Simulation summary

r²SCAN+rVV10 predicts that a surface N atom (bonded to 3 Si; 3.1 Å below the surface's top heavy atom) of amorphous Si3N4 with 4.3 F and 4.3 NH per nm² (remark: one small patch, and a learned potential made the glass; the surface is metastable, as it has a lower form) has a shortest bond length N-Si of 1.70 Å and a longest bond length N-Si of 1.74 Å.